Computed values

PBE0 run on Sr7Mg16HgO24 in Fmm2 finished: net magnetic moment μ = 0.00 μB/atom
r²SCAN run on Si3As4 in I-42m finished: formation energy = -0.05 eV atom⁻¹